Computed values

| crystal | space group | case | theory | remark | result |
|---|---|---|---|---|---|
| nickel molybdenum phosphide NiMoP<sub>2</sub> | P6<sub>3</sub>/mmc | (10-10) surface plane, 8.7 Å thick film | PBE | - | specific surface energy 1.63 J m-2 |
| indium gallium nitride InGa<sub>2</sub>N<sub>3</sub> | Cm | (010) surface plane, 5.0 Å thick film | PBE | - | valence band maximum below the vacuum level 5.09 eV |
| WMoGe<sub>2</sub>Si<sub>2</sub> | P4mm | V<sub>Si</sub><sup>×</sup> (next to 5 Ge, 4 Mo and 1 W), 24-atom host supercell, chemical potentials taken from the elemental phases | PET-MAD-S 1.6 (machine-learned potential) | - | defect formation enthalpy ΔH<sub>f</sub> 1.60 eV |
| nickel indium antimonide Ni<sub>2</sub>InSb | Pmn2<sub>1</sub> | (100) surface plane, 3.8 Å thick film | r²SCAN | doubtful: it includes the strain energy of another functional's geometry | specific surface energy 0.93 J m-2 |